| formula | symmetry | system | theory | remark | formation energy [eV] |
|---|---|---|---|---|---|
| cubic NbIrCu4 | F-43m, #216 | neutral Cu-on-Ir antisite (CuIr), supercell size: 24 atoms, reference: pure elements | GGA-PBEsol | - | 1.4 |
| tetragonal YGa6AlN8 | P-42m, #111 | neutral vacant N site (VN) (next to 3 Ga and 1 Y), supercell size: 32 atoms, reference: pure elements | GGA-PBEsol | - | 2.8 |
| orthorhombic Fe2Pt3Ni3 | Pmmm, #47 | neutral Pt-on-Ni antisite (PtNi) (site 3 of 3), supercell size: 32 atoms, reference: pure elements | SOGGA | doubtful: it includes the strain energy of another functional's geometry | 0.0 |
| monoclinic Y4N2STe2 | C2/m, #12 | neutral vacant Te site (VTe), supercell size: 27 atoms, reference: pure elements | HSE | doubtful: it includes the strain energy of another functional's geometry | 3.7 |
| rhombohedral ordered CdS0.25Te0.75 | R3m, #160 | neutral vacant Te site (VTe) (site 1 of 3), supercell size: 32 atoms, reference: pure elements | WC | doubtful: it includes the strain energy of another functional's geometry | 2.9 |
| CaLa2Ru | C2/m | neutral H interstitial, 24-atom cell, from the pure elements | HSE | doubtful: it includes the strain energy of another functional's geometry | -0.7 |
| tetragonal SrNb5O8 | P4/m, #83 | neutral B in an interstitial position (B_i), supercell size: 28 atoms, reference: pure elements | DFT-LDA | doubtful: it includes the strain energy of another functional's geometry | -0.2 |
| triclinic Ni2Cu13 | P-1, #2 | neutral Cu-on-Ni antisite (CuNi), Cu-rich environment, 30 atoms per supercell | r²SCAN | - | 0.0 |
| trigonal ordered Ga0.5Al0.5P | P3m1, #156 | neutral vacant P site (VP) (site 7 of 8), supercell size: 48 atoms, reference: pure elements | GGA-PBEsol | - | 3.9 |
| tetragonal BaTiRhP2 | I-4m2, #119 | neutral vacant Ti site (VTi), supercell size: 25 atoms, reference: pure elements | OFR2 | doubtful: it includes the strain energy of another functional's geometry | 3.0 |
| Ag2HgI4 | I-4 | neutral Ag vacancy (site 1 of 2), 35-atom cell, from the pure elements | GGA-PBEsol | - | 0.8 |
| orthorhombic PbCdSn2Se4 | Pmmm, #47 | neutral Cd-on-Sn antisite (CdSn), supercell size: 32 atoms, reference: pure elements | r²SCAN | - | -0.5 |
| hexagonal Cr2RhN | P-6m2, #187 | neutral N-on-Cr antisite (NCr), supercell size: 36 atoms, reference: pure elements | r²SCAN+rVV10 | - | 3.2 |
| monoclinic ordered Sn0.5Ge1.5SiN4 | C2/m, #12 | neutral vacant Ge site (VGe) (6-fold site), supercell size: 28 atoms, reference: pure elements | MACE-MPA-0 (machine-learned potential) | - | 5.7 |
| orthorhombic Ti3HfCN3 | Amm2, #38 | neutral C self-interstitial (C_i), supercell size: 32 atoms, reference: pure elements | WC | doubtful: it includes the strain energy of another functional's geometry | 5.1 |
| Hf4ZnC2Sb | P-6m2 | neutral Hf vacancy (site 1 of 2), 32-atom cell, from the pure elements | r²SCAN | - | 3.5 |
| tetragonal MgPt4PdSb | P4/mmm, #123 | neutral Sb-on-Pt antisite (SbPt), supercell size: 28 atoms, reference: pure elements | DFT-LDA | doubtful: it includes the strain energy of another functional's geometry | 0.5 |
| tetragonal aluminium sulphide | I41md, #109 | neutral vacant Al site (VAl), S-rich environment, 40 atoms per supercell | DFT-LDA | doubtful: it includes the strain energy of another functional's geometry | 1.9 |
| tetragonal ordered SrS0.2Se0.8 | I4/mmm, #139 | neutral vacant Se site (VSe) (site 1 of 2), supercell size: 30 atoms, reference: pure elements | r²SCAN | - | 5.2 |
| tetragonal GdSnO | P4/nmm, #129 | neutral vacant Gd site (VGd), supercell size: 24 atoms, reference: pure elements | HSE | doubtful: it includes the strain energy of another functional's geometry | 6.7 |
| Ca5Pd4Au | P4/mmm | neutral Ca-on-Pd antisite (next to 8 Ca and 6 Pd), 40-atom cell, from the pure elements | r²SCAN+SOC | doubtful: it includes the strain energy of another functional's geometry | 2.2 |
| monoclinic ordered Ga0.8Al0.2P0.6Sb0.4 | Cm, #8 | neutral Ga self-interstitial (Ga_i), supercell size: 30 atoms, reference: pure elements | PET-OMAD-S (machine-learned potential) | - | 1.8 |
| trigonal BaIrAlO6 | P312, #149 | neutral Ar in an interstitial position (Ar_i), supercell size: 54 atoms, reference: pure elements | GGA-PBEsol | - | 1.9 |
| BePbZn6S8 | Cm | neutral S vacancy (site 2 of 8), 32-atom cell, from the pure elements | PET-MAD-S 1.6+D3(BJ) (machine-learned potential) | - | 3.8 |